{"formula": "Au2 Ni3 Sn2", "sg": "R-3m", "xc": "r2SCAN meta-GGA", "DOS at E_F [per eV per atom]": 0.45}
{"formula": "Mg4AuSn2", "sg": "Cmmm", "xc": "r2SCAN meta-GGA", "intraband plasma frequency [eV]": 5.56, "RMS Fermi velocity [×10⁵ m/s]": 8.49, "λ × ρ_0 [×10⁻¹⁶ Ω m²]": 14.4, "minimum plasma frequency [eV]": 4.91, "maximum plasma energy ħω_p [eV]": 6.55, "product of bulk resistivity and mean free path (ρ_0λ) along the optimal axis [×10⁻¹⁶ Ω m²]": 11.4}
{"formula": "As1 Ba2 Pd6 Zn1", "sg": "C2/m", "xc": "r2SCAN meta-GGA", "rigidity modulus [GPa]": 24.7, "elastic modulus (E) [GPa]": 66.8, "Poisson's ratio": 0.35, "theoretical density [g/cm^3]": 8.01, "bulk modulus [GPa]": 74.4, "universal anisotropic index": 1.0}
{"formula": "Cs1 Fe2 S3", "sg": "Cmcm", "xc": "r2SCAN+rVV10", "principal EFG component V_zz at the Cs site [×10²¹ V/m²]": 1.97, "quadrupole asymmetry parameter for cesium": 0.55, "modulus of the cesium nuclear quadrupole coupling e²Qq/h [MHz]": 0.163, "highest-frequency Cs NQR line [MHz]": 0.034, "principal EFG component V_zz at the Fe site [×10²¹ V/m²]": 3.09, "quadrupole asymmetry parameter for iron": 0.59}
{"formula": "K3LiRhO4", "sg": "C2/c", "xc": "r2SCAN meta-GGA", "magnetic moment [Bohr magnetons per atom]": 0.0}
{"formula": "Ag1 Al1 Cd2 O4", "sg": "I-42m", "xc": "r2SCAN meta-GGA", "pressure coefficient of the band gap dE_g/dP [meV/GPa]": 5.8, "calculated dE_g/d ln V [eV]": -0.63, "calculated direct band gap deformation potential ∂E_g,dir/∂ln V [eV]": -1.16, "bulk modulus [GPa]": 108}
{"formula": "Ce1 K3 Se6 Th2", "sg": "C2/m", "xc": "r2SCAN+rVV10", "V/N [Å3/atom]": 30}
{"formula": "Ca2 K3 O6 Tc1", "sg": "C2/m", "xc": "r2SCAN meta-GGA", "K 3p orbital occupancy per atom": 5.9, "band center ε_3p − E_VBM of occupied K states [eV]": -13.97, "Tc 4d orbital occupancy per atom": 4.6, "band center ε_4d − E_VBM of occupied Tc states [eV]": -4.10, "O 2p orbital occupancy per atom": 5.2, "band center ε_2p − E_VBM of occupied O states [eV]": -3.02}
{"formula": "F8 K1 Np1 Tl2", "sg": "I-4m2", "xc": "r2SCAN meta-GGA", "on-site magnetic moment m_Np [μ_B]": 1.84}
{"formula": "Li1 Pa2 Se6 Tl3", "sg": "C2/m", "xc": "r2SCAN+rVV10", "Pa–Se nearest-neighbor distance [Å]": 2.71, "Li–Se nearest-neighbor distance [Å]": 2.89, "Tl–Se nearest-neighbor distance [Å]": 3.16}
{"formula": "Mg3Si2O5(OH)4", "sg": "P63cm", "xc": "r2SCAN+rVV10", "formation energy per atom [eV/atom]": -2.5, "experiment": "Mg3Si2O5(OH)4 (phase not stated): formation enthalpy -4361.7 kJ/mol, or -2.5114 eV/atom (298 K)"}
{"formula": "K2 Nb1 O6 Ta1", "sg": "P4mm", "xc": "HSE06 hybrid DFT", "calculated band gap E_g [eV]": 3.2, "experiment": "KTa0.5Nb0.5O3 (alloy): band gap 3.6 eV"}
{"formula": "Cs6 Ga1 Sb3", "sg": "P2_1/m", "xc": "r2SCAN+rVV10", "single-crystal elastic constant C44 [GPa]": 9.3, "single-crystal elastic constant C55 [GPa]": 11.4, "single-crystal elastic constant C66 [GPa]": 7.3, "single-crystal elastic constant C15 [GPa]": -2.0, "single-crystal elastic constant C25 [GPa]": 0.9, "single-crystal elastic constant C35 [GPa]": 0.3}
{"formula": "Ce1 Mn1 O6 Pb2", "sg": "C2/m", "xc": "r2SCAN+U", "V/N [Å3/atom]": 14}
{"formula": "Hf3ZrSi2", "sg": "Fmm2", "xc": "r2SCAN meta-GGA", "d_NN(Si–Si) [Å]": 2.60, "Hf–Si nearest-neighbor distance [Å]": 2.79, "Zr–Si nearest-neighbor distance [Å]": 2.81}
{"formula": "Al4 La1 Sc3", "sg": "Pmma", "xc": "r2SCAN meta-GGA", "average Bader volume per La atom [Å^3]": 24.4, "average Bader volume per Sc atom [Å^3]": 13.3, "average Bader volume per Al atom [Å^3]": 26.7}
{"formula": "NASICON-type Ti4Sn(PO4)6", "xc": "r2SCAN meta-GGA", "pressure coefficient of the band gap dE_g/dP [meV/GPa]": -13.7, "calculated dE_g/d ln V [eV]": 0.89, "calculated direct band gap deformation potential ∂E_g,dir/∂ln V [eV]": 0.97, "bulk modulus [GPa]": 65.2}
{"formula": "MgIrB4", "sg": "Pbam", "xc": "r2SCAN meta-GGA", "average interband ε₂ between 800 and 2500 nm": 7.9}
{"formula": "Ag1 S3 Sr1 Y1", "sg": "Pnma", "xc": "r2SCAN meta-GGA", "conduction-band effective mass [mₑ]": 0.85}
{"formula": "Ga1 Rh5 Ta2", "sg": "Pbam", "xc": "r2SCAN meta-GGA", "R at λ = 450 nm [%]": 55, "R at λ = 550 nm [%]": 55, "R at λ = 633 nm [%]": 54, "R at λ = 650 nm [%]": 54}
{"formula": "Al1 H2 K1", "sg": "Cmcm", "xc": "r2SCAN meta-GGA", "rigidity modulus [GPa]": 12.1, "elastic modulus (E) [GPa]": 30.1, "Poisson's ratio": 0.25, "theoretical density [g/cm^3]": 1.46, "bulk modulus [GPa]": 18.9, "universal anisotropic index": 1.7}
{"formula": "C20H16Cu2N4O21V8", "sg": "P-1", "xc": "HSE06 hybrid DFT", "calculated band gap E_g [eV]": 1.9}
{"formula": "Mg1 N4 Ta2", "sg": "Cmcm", "xc": "r2SCAN meta-GGA", "hole effective mass along [100] [mₑ]": 0.39, "c-axis hole mass m_h,c [mₑ]": 0.57, "hole effective mass along b [mₑ]": 0.58}
{"formula": "Ga1 Ir1 Ni14", "sg": "Amm2", "xc": "r2SCAN meta-GGA", "V/N [Å3/atom]": 11}
{"formula": "BYF (BaY2F8)", "sg": "P4/mmm", "xc": "r2SCAN meta-GGA", "average Bader volume per Ba atom [Å^3]": 24.9, "average Bader volume per Y atom [Å^3]": 12.0, "average Bader volume per F atom [Å^3]": 15.1}
{"formula": "Cu1 O8 S2 Sr1", "sg": "P-1", "xc": "r2SCAN meta-GGA", "B/G": 1.82, "compressional wave velocity [km s⁻¹]": 5.13, "shear-wave speed c_s [km s⁻¹]": 2.89, "average elastic wave velocity v_m [km s⁻¹]": 3.21, "Debye temperature (Θ_D) [K]": 420, "minimal lattice thermal conductivity (k_min) [W/(m·K)]": 1.2}
{"formula": "Nb2WMo8", "sg": "C2/m", "xc": "r2SCAN meta-GGA", "σ_abs/V for a small spherical nanoparticle in water at λ = 400–700 nm [μm²/μm³]": 9.8, "σ_abs/V for a small spherical nanoparticle in water at λ = 700–1350 nm [μm²/μm³]": 4.0}
{"formula": "Al1 Pt2 Sr2", "sg": "C2/c", "xc": "r2SCAN meta-GGA", "imaginary part of the interband dielectric function at 3 eV": 6.7, "imaginary part of the interband dielectric function at 5 eV": 5.1}
{"formula": "In2 Ni3 Te2", "sg": "R-3m", "xc": "r2SCAN meta-GGA", "magnetic moment [Bohr magnetons per atom]": 0.0}
{"formula": "NbIn2", "sg": "P4/mmm", "xc": "r2SCAN meta-GGA", "modulus of the indium nuclear quadrupole coupling e²Qq/h [MHz]": 207, "highest-frequency In NQR line [MHz]": 34.5}
{"formula": "Cu1 Sb1 Se3 Sn1", "sg": "P2_1/m", "xc": "r2SCAN+rVV10", "calculated direct band gap deformation potential ∂E_g,dir/∂ln V [eV]": 2.22, "bulk modulus [GPa]": 28.6}
{"formula": "MgAg4Zn2Ga2", "sg": "C2/m", "xc": "r2SCAN meta-GGA", "ħω_p (intraband, unscreened) [eV]": 6.56, "minimum unscreened ħω_p over polarizations [eV]": 5.90, "lowest-energy plasmon [eV]": 10.40, "−Re(ε)/Im(ε) at a wavelength of 633 nm": 0.87, "solar absorptance of an opaque sample [%]": 22, "visible light transmission (VLT) through a 10 nm film [%]": 15}